Computed values

a free-standing (10-10) film of 6 cation layers cut from wurtzite (P63mc) ZnO, 2×1 cell, bare, doped with 1 Mg for Zn per 34 Å² cell, dopants in the second cation layer | r2SCAN+rVV10 (remark: not checked against measurements) | average effective coordination number of Mg 4.0 | avg. bond length (Mg) 1.957 Å | average Bader charge of Mg 1.66 e | average change in host bond vectors far from the dopant sites 0.00 Å
β-Ga₂O₃(100) slab in vacuum (6 cation layers, bulk space group C2/m), indexed on a 12.2 × 3.0 × 5.8 Å cell, 2×1 cell, bare, 2 Mg for Ga and 1 O vacancy per 35 Å² cell, dopants in the middle layers | r2SCAN+rVV10 (remark: not checked against measurements) | average effective coordination number of Mg 4.25 | avg. bond length (Mg) 1.977 Å | average Bader charge of Mg 1.67 e | Mg–Mg nearest-neighbour separation 2.92 Å | min. V_O–Mg spacing 2.07 Å | average change in host bond vectors far from the dopant sites 0.01 Å